DFT results

phosphosilicate glass with one P to eight Si (modelled as Si32P4O74), reaction P=O + HCl → P(Cl)-OH of one molecule with one P=O bond, at one 1.45 Å bond picked for a low transition state, with the attacked P bonded to 4 O, and the double bond's O to 1 P by r2SCAN+rVV10 (remark: the glass is a bond-switching model; the highest of 2 saddles) -> zero-point energy (ZPE) contribution to the transition state energy, referenced to the isolated molecule and the empty glass 0.13 eV
In$_2$O$_3$(111) (bixbyite, Ia-3, fluorinated surface, 3.4 F/nm²), ligand transfer F* + Al(C2H5)3 → C2H5* + AlF(C2H5)2, which hands C2H5 to a top In atom (originally bonded to 3 O and 3 F), 1.78 nm² cell by r2SCAN+rVV10 -> difference in zero-point vibrational energy between the transition state and the separated reactants 0.00 eV, reaction ZPE change, ΔZPE_rxn (separated products minus separated reactants) 0.02 eV
densified vitreous SiO$_2$, reaction Si-O + HCl → Si-Cl + H-O of one molecule with one Si-O bond, at one 1.62 Å bond picked as typical, with the attacked Si bonded to 4 O, and the leaving O to 2 Si at an angle of 137° to the bond by r2SCAN+rVV10 (remark: the glass is a bond-switching model; the highest of 2 saddles; rough, as the saddle's unstable mode wasn't resolved) -> zero-point energy (ZPE) contribution to the transition state energy, referenced to the isolated molecule and the empty glass 0.14 eV
amorphous phase of GeSe, reaction Ge-Ge + H2S → Ge-SH + H-Ge of one molecule with one Ge-Ge bond, at one 2.6 Å bond picked for a low transition state, with the attacked Ge bonded to 2 Se and 1 Ge, and the leaving Ge to 2 Se and 2 Ge at angles of 103°, 110° and 127° to the bond by r2SCAN+rVV10 (remark: a learned potential made the glass; other bonds change too; includes a lasting rearrangement of the glass) -> zero-point energy (ZPE) contribution to the transition state energy, referenced to the isolated molecule and the empty glass -0.02 eV, ΔE$_{ZPE}$ for the reaction (starting from the free gas and the empty glass) 0.05 eV
amorphous ZnSnO3, reaction Zn-O + H2O → Zn-OH + H-O of one molecule with one Zn-O bond, at one 1.98 Å bond picked for a low product, with the attacked Zn bonded to 5 O, and the leaving O to 2 Zn and 2 Sn at angles of 94°, 102° and 108° to the bond by r2SCAN+rVV10 (remark: a learned potential made the glass; other bonds change too; the attacked bond doesn't fully break) -> zero-point energy (ZPE) contribution to the transition state energy, referenced to the isolated molecule and the empty glass 0.01 eV, ΔE$_{ZPE}$ for the reaction (starting from the free gas and the empty glass) 0.07 eV
amorphous phase of WO$_3$, reaction W-O + H2O → W-OH + H-O of one molecule with one W-O bond, at one 1.83 Å bond picked as typical, with the attacked W bonded to 6 O, and the leaving O to 2 W at an angle of 112° to the bond by r2SCAN+rVV10 (remark: a learned potential made the glass; its cells are open ones, with large voids; the attacked bond doesn't fully break) -> zero-point energy (ZPE) contribution to the transition state energy, referenced to the isolated molecule and the empty glass -0.01 eV, ΔE$_{ZPE}$ for the reaction (starting from the free gas and the empty glass) 0.12 eV
amorphous phase of GeO$_2$, reaction Ge-O + CH3OH → Ge-OCH3 + H-O of one molecule with one Ge-O bond, at one 1.77 Å bond picked for a low product, with the attacked Ge bonded to 4 O, and the leaving O to 2 Ge at an angle of 111° to the bond by r2SCAN+rVV10 (remark: a learned potential made the glass; other bonds change too; the attacked bond doesn't fully break) -> zero-point energy (ZPE) contribution to the transition state energy, referenced to the isolated molecule and the empty glass -0.06 eV, ΔE$_{ZPE}$ for the reaction (starting from the free gas and the empty glass) 0.04 eV
amorphous phase of GeSe$_2$, reaction Ge-Se + H2O → Ge-OH + H-Se of one molecule with one Ge-Se bond, at one 2.4 Å bond picked as typical, with the attacked Ge bonded to 4 Se, and the leaving Se to 2 Ge at an angle of 101° to the bond by r2SCAN+rVV10 (remark: a learned potential made the glass; the highest of 2 saddles) -> zero-point energy (ZPE) contribution to the transition state energy, referenced to the isolated molecule and the empty glass 0.06 eV
non-crystalline SiOₓ of composition x = 1.75 (Si$_{40}$O$_{70}$ cell), reaction Si-Si + HCl → Si-Cl + H-Si of one molecule with one Si-Si bond, at one 2.29 Å bond picked as typical, with the attacked Si bonded to 3 O and 1 Si, and the leaving Si to 3 O and 1 Si at angles of 108°, 109° and 111° to the bond by r2SCAN+rVV10 (remark: the glass is a bond-switching model; other bonds change too) -> zero-point energy (ZPE) contribution to the transition state energy, referenced to the isolated molecule and the empty glass 0.06 eV
amorphous phase of TiO$_2$, reaction Ti-O + H2S → Ti-SH + H-O of one molecule with one Ti-O bond, at one 2.17 Å bond picked as typical, with the attacked Ti bonded to 6 O, and the leaving O to 3 Ti at angles of 102° and 112° to the bond by r2SCAN+rVV10 (remark: a learned potential made the glass; other bonds change too; the attacked bond doesn't fully break; includes a lasting rearrangement of the glass) -> zero-point energy (ZPE) contribution to the transition state energy, referenced to the isolated molecule and the empty glass 0.06 eV, ΔE$_{ZPE}$ for the reaction (starting from the free gas and the empty glass) 0.19 eV
amorphous As2Se3, reaction Se-Se + HF → Se-F + H-Se of one molecule with one Se-Se bond, at one 2.33 Å bond picked as typical, with the attacked Se bonded to 1 Se and 1 As, and the leaving Se to 1 Se and 1 As at an angle of 103° to the bond by r2SCAN+rVV10 (remark: a learned potential made the glass; the highest of 2 saddles) -> zero-point energy (ZPE) contribution to the transition state energy, referenced to the isolated molecule and the empty glass -0.03 eV